Computed values

Calculations on the etch step (*N)2(*NH)SiF + HF(g) + NH3(g) → (*N)(*NH)SiF2 + *NH + NH3(g) (HF breaking the Si-N back bond (to *N), with NH3 as the proton's relay) on β-Si3N4(0001) with OH and NH coverages of 6.0 and 6.0 nm⁻² (1.50 nm² supercell) with transition-state theory on HSE06-D3(BJ)//r2SCAN+rVV10 with a CCSD(T) cluster correction (remark: r2SCAN+rVV10 missed its lab check on barriers; a proton is already shared or passed in the adsorbed state; the products lie above the transition state; the surface is metastable, as it has a lower form) yield a log10 of the rate constant of crossing the barrier in s⁻¹ (from the adsorbed state, 25 °C) of -6.0, a log10 of the rate constant of crossing the barrier in s⁻¹ (from the adsorbed state, 250 °C) of 2.3 and a log10 of the rate constant of crossing the barrier in s⁻¹ (from the adsorbed state, 600 °C) of 6.8. Calculations on the reaction SiH3* → SiH2* + H* (decomposition of an adsorbed fragment; the group's H moves to a surface Si atom that is three or more bonds from its site, and its Si atom bonds to a surface Si atom that is two bonds from its site) at the two atoms of one dimer (Si-SiH3 and Si-H) on Si(001)-(2×1) with no spectator adsorbates around the reaction site (surface cell area 2.36 nm²) with transition-state theory on r2SCAN+rVV10 (remark: this method missed its lab check on barriers; a bare dimer is flat rather than buckled in some state; a spin crossing wasn't calculated) yield a log10 of the rate constant of crossing the barrier in s⁻¹ (400 °C) of 6.7, a log10 of the rate constant of crossing the barrier in s⁻¹ (600 °C) of 8.0, a log10 of the rate constant of crossing the barrier in s⁻¹ (800 °C) of 8.9 and a log10 of the rate constant of crossing the barrier in s⁻¹ (1000 °C) of 9.5. With transition-state theory on ωB97M-V//r2SCAN+rVV10, we obtain for the reaction O-WF5* + BH3 → O-WHF4* + BH2F (ligand swap with a co-reactant; following O-H* + WF6 → O-WF5* + HF; the grafted W is bonded to one O of the surface) on α-cristobalite SiO2(101) surface with a single-silanol density of 4.9 nm⁻² (surface cell area 1.63 nm²) (remark: not checked against measurements; a higher saddle may lie on the way; a lower path may exist; the products lie above the transition state; this method's largest rise lies between other states) a log10 of the rate constant of crossing the barrier in s⁻¹ (from the adsorbed state, 300 °C) of 6.0 and a log10 of the rate constant of crossing the barrier in s⁻¹ (from the adsorbed state, 400 °C) of 6.9. Calculations on the reaction PH3(g) → PH2* + H* (dissociative adsorption; PH2 goes to the Al atom and H to the N atom) at two top atoms that face each other across a trough (bare Al and bare N) on adsorbate-free AlN(10-10) (1.23 nm² surface cell) with transition-state theory on r2SCAN+rVV10 (remark: this method missed its lab check on barriers) yield a log10 of the rate constant of crossing the barrier in s⁻¹ (from the adsorbed state, 1100 °C) of 12.3, a log10 of the rate constant of crossing the barrier in s⁻¹ (from the adsorbed state, 1350 °C) of 12.5 and a log10 of the rate constant of crossing the barrier in s⁻¹ (from the adsorbed state, 1600 °C) of 12.6. With transition-state theory on r2SCAN+rVV10, we obtain for the reaction O-H* + SnCl4 → O-SnCl3* + HCl (first ligand exchange) on hydroxylated wurtzite-phase ZnO(0001) surface, with 5.6 bridging OH per nm² (1.08 nm² surface cell) (remark: this method missed its lab check on barriers; other bonds change too; the polar slab has an unscreened field; the products lie above the transition state) a log10 of the rate constant of crossing the barrier in s⁻¹ (from an intermediate, 100 °C) of -5.3, a log10 of the rate constant of crossing the barrier in s⁻¹ (from an intermediate, 200 °C) of -1.3, a log10 of the rate constant of crossing the barrier in s⁻¹ (from an intermediate, 300 °C) of 1.3 and a log10 of the rate constant of crossing the barrier in s⁻¹ (from an intermediate, 400 °C) of 3.2. Calculations on the reaction O-H* + AlMe2(OiPr) → O-AlMe(OiPr)* + CH4 (first ligand exchange) on Ge(100)-(2×1), with one OH and one H on each dimer, and every OH on the same side of the row (1.28 nm² cell) with transition-state theory on ωB97M-V//r2SCAN+rVV10 (remark: r2SCAN+rVV10 missed its lab check on barriers) yield a log10 of the rate constant of crossing the barrier in s⁻¹ (from the adsorbed state, 100 °C) of -0.7, a log10 of the rate constant of crossing the barrier in s⁻¹ (from the adsorbed state, 200 °C) of 2.3, a log10 of the rate constant of crossing the barrier in s⁻¹ (from the adsorbed state, 300 °C) of 4.2 and a log10 of the rate constant of crossing the barrier in s⁻¹ (from the adsorbed state, 400 °C) of 5.6. With transition-state theory on ωB97M-V//r2SCAN+rVV10, we obtain for the reaction O-H* + Zr(NEtMe)4 → O-Zr(NEtMe)3* + HNEtMe (first ligand exchange) on hydroxylated hexagonal La2O3(0001) with a surface OH concentration of 10.0 × 10¹⁴ cm⁻² (surface cell area 1.20 nm²) (remark: r2SCAN+rVV10 missed its lab check on barriers; crowded by its periodic images) a log10 of the rate constant of crossing the barrier in s⁻¹ (from the adsorbed state, 100 °C) of 9.5, a log10 of the rate constant of crossing the barrier in s⁻¹ (from the adsorbed state, 200 °C) of 10.2, a log10 of the rate constant of crossing the barrier in s⁻¹ (from the adsorbed state, 300 °C) of 10.6 and a log10 of the rate constant of crossing the barrier in s⁻¹ (from the adsorbed state, 400 °C) of 11.0. Calculations on the reaction O-H* + O-Al(OH)2* → (O)2Al(OH)* + H2O (condensation; following O-H* + AlMe3 → O-AlMe2* + CH4 and then O-AlMe2* + H2O → O-AlMe(OH)* + CH4 and then O-AlMe(OH)* + H2O → O-Al(OH)2* + CH4; the grafted Al is bonded to one O and one OH of the surface) on hydroxylated α-Al2O3(0001), with 15.3 bridging OH per nm² (1.37 nm² surface cell) with transition-state theory on rev-vdW-DF2//r2SCAN+rVV10 (remark: not checked against measurements; the products lie above the transition state) yield a log10 of the rate constant of crossing the barrier in s⁻¹ (100 °C) of 4.0, a log10 of the rate constant of crossing the barrier in s⁻¹ (200 °C) of 5.8, a log10 of the rate constant of crossing the barrier in s⁻¹ (300 °C) of 7.0 and a log10 of the rate constant of crossing the barrier in s⁻¹ (400 °C) of 7.8. Calculations on the reaction O-H* + O-Mg(C5H5)* → (O)2Mg* + CpH (later ligand exchange; following O-H* + MgCp2 → O-Mg(C5H5)* + CpH; the grafted Mg is bonded to two O and one OH of the surface) on hydroxylated m-HfO2(001) slab carrying 7.6 bridging OH groups per square nanometre (1.06 nm² surface cell) with transition-state theory on HSE06-D3(BJ)//r2SCAN+rVV10 (remark: r2SCAN+rVV10 missed its lab check on barriers; the products lie above the transition state) yield a log10 of the rate constant of crossing the barrier in s⁻¹ (100 °C) of -5.6, a log10 of the rate constant of crossing the barrier in s⁻¹ (200 °C) of -1.7, a log10 of the rate constant of crossing the barrier in s⁻¹ (300 °C) of 0.7 and a log10 of the rate constant of crossing the barrier in s⁻¹ (400 °C) of 2.5. Calculations on the ligand transfer F* + BBr3 → Br* + BFBr2, which hands Br to a top Zn atom (originally bonded to 5 F) on ZnF2(110) (surface unit cell of 1.65 nm²) with transition-state theory on ωB97M-V//r2SCAN+rVV10 (remark: r2SCAN+rVV10 missed its lab check on barriers; a higher saddle may lie on the way; a lower path may exist; the products lie above the transition state) yield a log10 of the rate constant of crossing the barrier in s⁻¹ (from the adsorbed state, 150 °C) of 9.4, a log10 of the rate constant of crossing the barrier in s⁻¹ (from the adsorbed state, 250 °C) of 10.2 and a log10 of the rate constant of crossing the barrier in s⁻¹ (from the adsorbed state, 350 °C) of 10.7. With transition-state theory on HSE06-D3(BJ)//r2SCAN+rVV10, we obtain for the ligand transfer F* + Al(C2H5)3 → C2H5* + AlF(C2H5)2, which hands C2H5 to a top La atom (originally bonded to 9 F) on LaF3(0001) (surface unit cell of 1.33 nm²) (remark: r2SCAN+rVV10 missed its lab check on barriers; a higher saddle may lie on the way; a lower path may exist; the products lie above the transition state) a log10 of the rate constant of crossing the barrier in s⁻¹ (from the adsorbed state, 150 °C) of -6.8, a log10 of the rate constant of crossing the barrier in s⁻¹ (from the adsorbed state, 250 °C) of -3.1 and a log10 of the rate constant of crossing the barrier in s⁻¹ (from the adsorbed state, 350 °C) of -0.6. Calculations on the reaction AsH2* → AsH* + H* (decomposition of an adsorbed fragment; the group's H moves to a surface Sb atom that is three or more bonds from its site, and its As atom bonds to a surface Ga atom that is two bonds from its site) at two bonded surface atoms (Ga-AsH2 and Sb-H) on otherwise clean GaSb(110) surface (surface cell area 1.58 nm²) with transition-state theory on rev-vdW-DF2//r2SCAN+rVV10 (remark: r2SCAN+rVV10 missed its lab check on barriers; the surface rearranged as it relaxed) yield a log10 of the rate constant of crossing the barrier in s⁻¹ (400 °C) of 2.2, a log10 of the rate constant of crossing the barrier in s⁻¹ (550 °C) of 4.0 and a log10 of the rate constant of crossing the barrier in s⁻¹ (700 °C) of 5.2. Calculations on the etch step (*Ge)(*Si)(*SiH)Ge(OH) + H2O(g) + H2O(g) → (*Ge)(*SiH)Ge(OH)2 + *SiH + H2O(g) (H2O breaking the Ge-Si back bond, with a second H2O as the proton's relay) on H-covered Si0.5Ge0.5(100) surface (2×1, 1 H on each dimer atom) (bond cleavage at the Ge initially bound to O (1.81 Å), Si (2.40 Å), Si (2.48 Å) and Ge (2.45 Å), the broken bond being 2.40 Å long, 1.22 nm² cell) with transition-state theory on HSE06-D3(BJ)//r2SCAN+rVV10 with a ωB97M-V cluster correction (remark: r2SCAN+rVV10 missed its lab check on barriers; one random arrangement of the alloy) yield a log10 of the rate constant of crossing the barrier in s⁻¹ (from the adsorbed state, 25 °C) of -24.9, a log10 of the rate constant of crossing the barrier in s⁻¹ (from the adsorbed state, 250 °C) of -9.4 and a log10 of the rate constant of crossing the barrier in s⁻¹ (from the adsorbed state, 600 °C) of -1.2. With transition-state theory on rev-vdW-DF2//r2SCAN+rVV10, we obtain for the etch step *Ga + *NH2 + HF(g) + H2O(g) → *Ga-F + H2O(g) + NH3(g) (HF turning NH2 into NH3, with H2O as the proton's relay) on GaN (0001) face bearing NH3 on one in four first-layer Ga atoms and NH2 on all the others (surface unit cell of 1.05 nm²) (remark: not checked against measurements; the polar slab has an unscreened field) a log10 of the rate constant of crossing the barrier in s⁻¹ (from an intermediate, 25 °C) of -12.2, a log10 of the rate constant of crossing the barrier in s⁻¹ (from an intermediate, 250 °C) of -1.2 and a log10 of the rate constant of crossing the barrier in s⁻¹ (from an intermediate, 600 °C) of 4.7. Calculations on the reaction AsH2C(CH3)3(g) → AsHC(CH3)3* + H* (dissociative adsorption; AsHC(CH3)3 goes to the Ga atom and H to the As atom) at two bonded surface atoms (bare Ga and bare As) on clean GaAs(110) (1.35 nm² cell) with transition-state theory on HSE06-D3(BJ)//r2SCAN+rVV10 (remark: r2SCAN+rVV10 missed its lab check on barriers) yield a log10 of the rate constant of crossing the barrier in s⁻¹ (from the adsorbed state, 400 °C) of 3.9, a log10 of the rate constant of crossing the barrier in s⁻¹ (from the adsorbed state, 550 °C) of 5.6 and a log10 of the rate constant of crossing the barrier in s⁻¹ (from the adsorbed state, 700 °C) of 6.7.